compound, symmetry, system, functional, result
Li3Bi, P63/mmc, "+2.4% uniaxial strain along [11-20], other dimensions held", PBEsol, "ΔE vs. the undeformed cell 1.994 meV per atom; σ (uniaxial, tension positive) 1.510 GPa"
α-NiS, -, under biaxial strain of +1.2% in the (11-20) plane, PET-OMat-S (machine-learned potential), ΔE vs. the undeformed cell 1.350 meV per atom; ⟨σ∥⟩ (tension positive) 1.377 GPa
monoclinic Al5Co3, "Pm, monoclinic", under biaxial strain of -2% in the (001) plane, PET-OMat-S (machine-learned potential), ΔE vs. the undeformed cell 9.516 meV per atom; ⟨σ∥⟩ (tension positive) -6.021 GPa
monoclinic Mo2W2Se7Te, "Cm, monoclinic", "+1.5% (100) biaxial strain, out-of-plane dimension fixed", r2SCAN+rVV10, ΔE vs. the undeformed cell 6.477 meV per atom; ⟨σ∥⟩ (tension positive) 3.161 GPa
WSTe, P-6m2, +3% uniaxial strain along [1-100], PET-OMat-S+D3(BJ) (machine-learned potential), "ΔE vs. the undeformed cell 9.499 meV per atom; σ (uniaxial, tension positive) 4.754 GPa"
NaAlTe2, I4/mcm, "+4.5% uniaxial strain along [100], other dimensions held", PBE+D4, "ΔE vs. the undeformed cell 4.170 meV per atom; σ (uniaxial, tension positive) 1.106 GPa"
orthorhombic AlInAsP, "Pmm2, orthorhombic", -2% uniaxial strain parallel to [100], PBE, "ΔE vs. the undeformed cell 3.026 meV per atom; σ (uniaxial, tension positive) -1.958 GPa"
monoclinic Ti2Sc2O7, "C2/m, monoclinic", under biaxial strain of -0.75% in the (010) plane, PET-OMat-S (machine-learned potential), ΔE vs. the undeformed cell 0.902 meV per atom; ⟨σ∥⟩ (tension positive) -1.479 GPa
monoclinic PdNiGeSi, "Pm, monoclinic", "+2% (100) biaxial strain, out-of-plane dimension fixed", MACE-MPA-0 (machine-learned potential), ΔE vs. the undeformed cell 9.524 meV per atom; ⟨σ∥⟩ (tension positive) 5.027 GPa
wurtzite LiCl, -, strained +4.5% in shear between [0001] and [11-20], PBEsol, ΔE vs. the undeformed cell 1.049 meV per atom; tangential stress 0.370 GPa
trigonal Sn2PbC3, "P3m1, trigonal", "uniaxial strain ∥ [0001]: -3%, transverse dimensions constant", SevenNet-0 (machine-learned potential), "ΔE vs. the undeformed cell 11.58 meV per atom; σ (uniaxial, tension positive) -7.510 GPa"
SrCaTi2O6, Cmcm, -0.75% biaxial strain in the (010) plane, PET-MAD-S 1.6 (machine-learned potential), ΔE vs. the undeformed cell 1.291 meV per atom; ⟨σ∥⟩ (tension positive) -2.307 GPa
trigonal MoWS3Se, "P3m1, trigonal", strained +4.5% in shear between [1-100] and [11-20], PBE+D3(BJ), ΔE vs. the undeformed cell 10.18 meV per atom; tangential stress 4.029 GPa
trigonal AlGa5N6, "P3m1, trigonal", under biaxial strain of -0.5% in the (0001) plane, GFN1-xTB (tight binding), ΔE vs. the undeformed cell 0.429 meV per atom; ⟨σ∥⟩ (tension positive) -1.089 GPa
InGa3Al2N6, Pm, -1% uniaxial strain along [010], SevenNet-l3i5 (machine-learned potential), "ΔE vs. the undeformed cell 0.841 meV per atom; σ (uniaxial, tension positive) -2.299 GPa"
tetragonal ZrHfO4, "P-4m2, tetragonal", "uniaxial strain ∥ [110]: +3%, transverse dimensions constant", PBEsol, "ΔE vs. the undeformed cell 13.86 meV per atom; σ (uniaxial, tension positive) 13.73 GPa"